1. melilite-type Na2ZnV2O7: r²SCAN+SOC valence-band spin splitting 0.00 meV, spin-orbit-induced spin splitting in the conduction band 1 meV
2. Hf2TaB6 (P6/mmm): r²SCAN ħω_p 7.09 eV, root-mean-square Fermi velocity 10.1 ×10⁵ m/s, λ × ρ0 10.1 ×10⁻¹⁶ Ω m², ħω_p,min 6.97 eV, largest principal value of ωp 7.14 eV, product of resistivity and electron mean free path along the most favourable axis 10.1 ×10⁻¹⁶ Ω m²